[GLLB-SC] triclinic Mg5ZnTe2SSe3 (P1, #1): directionally averaged hole effective mass (harmonic mean) = 0.994 m_e
[vdW-DF-C09] trigonal CaPtWO6 (P312, #149): directionally averaged hole effective mass (harmonic mean) = 1.955 m_e
[optB88-vdW] monoclinic ZnN6 (C2, #5): directionally averaged hole effective mass (harmonic mean) = 1.638 m_e
[r²SCAN+SOC] trigonal GaAl5P3As3 (P3m1, #156): directionally averaged hole effective mass (harmonic mean) = 0.290 m_e
[SCAN] TiSiO4 (P63mc) (remark: doubtful): directionally averaged hole effective mass (harmonic mean) = 1.780 m_e
[GAM] hexagonal AsTeCl (P6_3mc, #186): directionally averaged hole effective mass (harmonic mean) = 0.760 m_e
[TASK] monoclinic Mo3TeS2Se3 (Cm, #8): directionally averaged hole effective mass (harmonic mean) = 0.944 m_e
[r²SCAN] triclinic ordered BeZn1.5Cd0.5Se0.5S1.5Te (P1, #1) (remark: doubtful): directionally averaged hole effective mass (harmonic mean) = 0.515 m_e
[PBEsol] rhombohedral NaNCO (R3m, #160), at 2.5 gigapascals: directionally averaged hole effective mass (harmonic mean) = 2.187 m_e
[r²SCAN] trigonal GaBP2 (P3m1, #156): directionally averaged hole effective mass (harmonic mean) = 0.319 m_e
[r²SCAN] monoclinic ordered AgAl0.5In0.5O2 (C2/m, #12) (remark: doubtful): directionally averaged hole effective mass (harmonic mean) = 1.106 m_e
[MVS] orthorhombic ordered InP0.6As0.4 (Imm2, #44): directionally averaged hole effective mass (harmonic mean) = 0.254 m_e
[LDA] orthorhombic AuAlSeS (Pma2, #28): directionally averaged hole effective mass (harmonic mean) = 0.272 m_e, highest Gamma-point phonon wavenumber of the calculated cell = 483.7 1/cm
[PBEsol] rhombohedral InB5P6 (R3, #146): directionally averaged hole effective mass (harmonic mean) = 0.354 m_e, VRH shear modulus G = 107.4 GPa, Hill-averaged Young's modulus = 255.4 GPa, elastic stiffness c11 = 295.8 GPa, elastic stiffness c12 = 75.53 GPa
[r²SCAN+D4] monoclinic lanthanum orthoantimonate (LaSbO4) (C2/c, #15) (remark: doubtful): directionally averaged hole effective mass (harmonic mean) = 1.945 m_e
[PBEsol] cubic NaAgS (F-43m, #216) (remark: doubtful: the gap is so narrow that the bands may be inverted): directionally averaged hole effective mass (harmonic mean) = 0.159 m_e
[r²SCAN] rhombohedral ordered Cd0.4Zn0.6S0.4Se0.6 (R3m, #160): directionally averaged hole effective mass (harmonic mean) = 0.408 m_e
[r²SCAN] trigonal Cd5ZnSe3Te3 (P3m1, #156): directionally averaged hole effective mass (harmonic mean) = 0.279 m_e
[LMBJ] tetragonal ordered Sr0.25Ba0.75S (P4/mmm, #123): directionally averaged hole effective mass (harmonic mean) = 0.776 m_e
[PBEsol] orthorhombic ordered In0.5Ga0.5S (Pmn2_1, #31) (remark: doubtful: it relaxed to a cell whose proportions differ from the given one's by over 8%): directionally averaged hole effective mass (harmonic mean) = 0.492 m_e, VRH shear modulus G = 25.35 GPa, Hill-averaged Young's modulus = 61.59 GPa, Poisson's ratio νH in the Hill approximation = 0.215, longitudinal wave velocity of the polycrystalline aggregate = 3.784 km/s
[r²SCAN+D3(BJ)] In4Si3GeO14 (P1) (remark: doubtful): directionally averaged hole effective mass (harmonic mean) = 2.156 m_e
[PBEsol] trigonal SrZn2F6 (P-31m, #162) (remark: doubtful): directionally averaged hole effective mass (harmonic mean) = 4.887 m_e
[MS1] triclinic Co4Sb3AsS4 (P1, #1) (remark: doubtful): directionally averaged hole effective mass (harmonic mean) = 0.432 m_e
[r²SCAN] monoclinic ordered Ba2Se0.5S2.5 (Cm, #8) (remark: doubtful): directionally averaged hole effective mass (harmonic mean) = 0.814 m_e
[PBEsol] LiBeZrAu (F-43m) (remark: doubtful): directionally averaged hole effective mass (harmonic mean) = 1.126 m_e
[r²SCAN] monoclinic ordered Zn0.75Hg0.25Se0.5S0.25Te0.25 (Pm, #6): directionally averaged hole effective mass (harmonic mean) = 0.235 m_e, highest Gamma-point phonon wavenumber of the calculated cell = 261.7 1/cm, formation energy referenced to the Pm phases of Hg4Se2STe and Zn4Se2STe = 22.13 meV per atom
[r²SCAN] orthorhombic GaAl2P2Sb (Imm2, #44): directionally averaged hole effective mass (harmonic mean) = 0.261 m_e
[r²SCAN] rhombohedral zinc cyanamide (ZnCN2) (R-3m, #166) (remark: doubtful): directionally averaged hole effective mass (harmonic mean) = 0.877 m_e
[PBEsol] rhombohedral RbClF6 (R-3m, #166): directionally averaged hole effective mass (harmonic mean) = 4.898 m_e, VRH shear modulus G = 5.61 GPa, Hill-averaged Young's modulus = 14.78 GPa, elastic stiffness c11 = 21.83 GPa, elastic stiffness c12 = 9.68 GPa
[mTASK] trigonal Tl6AsPO8 (P3, #143): directionally averaged hole effective mass (harmonic mean) = 1.645 m_e
[r²SCAN] monoclinic Cd3NCl2I (Pm, #6) (remark: doubtful): directionally averaged hole effective mass (harmonic mean) = 0.466 m_e
[PBEsol] rhombohedral CsNa2LaBr6 (R3, #146) (remark: doubtful): directionally averaged hole effective mass (harmonic mean) = 2.074 m_e